{"compound": "Al6O", "space_group": "R-3m", "system": "Cl substituting for O, 25% Cl", "method": "r²SCAN", "calculated HOMO-LUMO gap [eV]": 0.000}
{"compound": "HfSnS2Se2", "space_group": "Cm", "system": "Cl substituting for Se (site 3 of 3), 12.5% Cl", "method": "GGA-PBEsol", "calculated HOMO-LUMO gap [eV]": 0.000}